Computed values

Within r2SCAN on HSE06 geometries, the F–vacancy complex (F_C–Vac_Si) in 4H-SiC (4H polytype, charge +2, spin 3/2, on the hexagonal site of Si and the quasi-cubic site of C, about Cs symmetry, nucleus: C with 4 Si at 1.87 to 1.90 Å, 2.91 Å from the atom with the most spin, mean of 2 alike) (remark: a state with opposed spins is lower; not HSE06's ground state; in a test radical the isotropic part was over 25% off the all-electron value) is found to have an isotropic ¹³C hyperfine coupling a of 7.39 MHz and an axial ¹³C hyperfine coupling b (A∥ = a + 2b) of 1.75 MHz. H in an interstitial position in rutile SnO2 in P4_2/mnm (chemical potentials referenced to the elemental phases) was studied in rev-vdW-DF2 with HSE06 band edges (remark: not checked against measurements), where its formation energy with Fermi level in mid gap equals -1.18 eV and its most stable charge with Fermi level in mid gap equals 1 e. A Cl atom (bonded to Zr) of intact adsorbed ZrCl4 on O-precovered Ru(0001) (0.25 ML, hcp sites, 2×2) (surface coverage 0.99 nm⁻²) was studied in PBEsol ΔSCF on r2SCAN+rVV10 geometries (remark: its lab check passed, but had no case like this), where its core-level Cl 2p3/2 binding energy (from the Fermi level, calibrated to one measured line) equals 198.45 eV. One Kr atom in amorphous-phase Si4O5N2 (at the bottleneck of one simulation cell, within a ring of 8 Si, 4 N and 4 O, centered 1.77 Å from the nearest atom of the unperturbed glass, shortest contact Kr···O 2.53 Å) was studied in PBE0-D3(BJ) on r2SCAN+rVV10 geometries (remark: not checked against measurements; a learned potential made the glass), where its barrier to permeation (highest point of the easiest path through the glass, relative to the free gas) equals 3.70 eV and its barrier to diffusion (highest point of the easiest path through the glass, relative to the lowest site) equals 3.53 eV. the reaction SiBr2I* → SiBrI* + Br* on Si-terminated NbSi2(10-12) was studied in optB88-vdW//rev-vdW-DF2 (remark: the same calculation in rev-vdW-DF2 missed its lab check), where its activation barrier from the adsorbed reactant equals 0.29 eV. gaseous MoO(acac)2 (name: bis(acetylacetonato)oxomolybdenum) was studied in PBE0-D3(BJ)//ωB97X-D3(BJ) (remark: not checked against measurements), where its vertical ionization energy equals 5.74 eV, its adiabatic ionization energy equals 5.34 eV and its vertical electron affinity equals 0.44 eV. Within DD-r2SCAN, the F–vacancy complex (F_N–Vac_Ga) in GaN (gallium nitride) (overall spin moment 1 μB when the defect charge is 0, 0 μB when it is -1) (remark: such values missed their lab check) is found to have a relaxation energy (charge 0, from the geometry of charge -1) of 0.60 eV, a Huang Rhys factor (charge 0, from the geometry of charge -1) of 14, an effective phonon energy (charge 0, along the 0/-1 configuration coordinate) of 37 meV, a relaxation energy (charge -1, from the geometry of charge 0) of 0.68 eV, a Huang Rhys factor (charge -1, from the geometry of charge 0) of 15 and an effective phonon energy (charge -1, along the 0/-1 configuration coordinate) of 40 meV. The reaction Zr* + TiF4(g) → [1 Ti in Zr's place]* + ZrF4(g) at a top Zr atom (originally bonded to 6 O) on clean monoclinic ZrO2(-111) surface (lateral cell area of 1.33 nm²) was studied in r2SCAN+rVV10 (remark: not checked against measurements), where its reaction energy of the conversion equals 0.81 eV.